First-principles data

Crystal; System; Method; Remark; Infrared intensity per cell for polarization perpendicular to the surface [km/mol]
α-cristobalite SiO2(101) with a single-silanol density of 4.9 nm⁻²; "band of the O-H stretch of weakly hydrogen-bonded OH bonded to Si (the higher in wavenumber of 2 such; 2 modes per cell) at the reacting site before the step Mo(CO)6 → Mo(CO)5* + CO, cell area 1.6 nm²"; r2SCAN+rVV10; not checked against measurements; 9.1